When cubic InRh$_{2}$Y (#225) is calculated with r2SCAN meta-GGA, the interband contribution to ε$_{2}$ at 3 eV is 12 and the interband contribution to ε$_{2}$ at 5 eV is 6.9.

When SmPd2Si (Pnma) is calculated with r2SCAN meta-GGA, the 450 nm reflectance is 44 %, the 550 nm reflectance is 54 %, the 633 nm reflectance is 54 % and the 650 nm reflectance is 55 %.

We ran r2SCAN+rVV10 on rhombohedral I$_{6}$Na$_{2}$Zr (#148) and found that its valence-band separation E$_{v1}$ − E$_{v2}$ is 0.12 eV.

When monoclinic K$_{2}$Pu$_{2}$Se$_{6}$Zr (#12) is calculated with r2SCAN+rVV10, the magnitude of the Zr quadrupole coupling constant is 4.04 MHz and the highest NQR transition frequency for Zr is 1.10 MHz.

When LiAl2(OH)6Br (P63/mcm) is calculated with r2SCAN+rVV10, the ΔE$_{hull}$ is 0.0 meV per atom, the cohesion energy is 4.53 eV/atom and the D$_{calc}$ is 2.43 g cm⁻³.

We ran r2SCAN meta-GGA on hexagonal B$_{3}$Ru$_{2}$ (#194) and found that its worst-axis resistivity scaling figure of merit ρ$_{0}$ × λ is 19.4 ×10⁻¹⁶ Ω m².

When orthorhombic AsGaLa$_{2}$ (#63) is calculated with r2SCAN+rVV10, the B$_{0}$ is 61 GPa.

We ran r2SCAN meta-GGA on HfMn2B2 (I4/mmm) and found that its net magnetization is 0.0 μB/atom.

We ran r2SCAN+rVV10 on triclinic C$_{24}$H$_{12}$N$_{2}$S$_{2}$ (#2) and found that its V/N is 11 A^3/atom.

We ran r2SCAN meta-GGA on tetragonal BaIrP$_{2}$Ru (#119) and found that its B$_{0}$ is 105 GPa.

When tetragonal B$_{4}$H$_{20}$K$_{2}$MgN$_{4}$ (#88) is calculated with HSE06 hybrid DFT, the theoretical band gap E$_{g}$ is 6.3 eV.

When tetragonal FeMgO$_{4}$Rh (#91) is calculated with HSE06 hybrid DFT, the theoretical minimum direct band gap is 2.77 eV.